| Crystal | Case | Theory | Remark | log10 kb (s⁻¹ per site, unit coverages) at 300 °C |
|---|---|---|---|---|
| the reaction C2* → 2 C* on Si/Ti-terminated C54-TiSi2(131) (axes a < b < c) | - | harmonic transition-state theory on optB88-vdW//rev-vdW-DF2 | the same calculation in rev-vdW-DF2 missed its lab check on barriers; the surface itself rearranges; the saddle has no imaginary mode on a rigid slab; a much lower path may exist | 3.7 |
| O2_ads → 2 O_ads on MoSi2(112) (tetragonal, Si-terminated, O precoverage 7.3 nm⁻²) | 1.24 nm² cell | harmonic transition-state theory on r²SCAN+rVV10//rev-vdW-DF2 | the same calculation in rev-vdW-DF2 missed its lab check on clean surfaces' barriers; the surface itself rearranges; the layer rearranges into a lower form than its reference; the layer has a lower arrangement that the search missed; counts from the reactant's rearranged layer; the top may be too high, as its layer is in a higher form than the reactant's; may include a further rebuilding of the surface | -45.6 |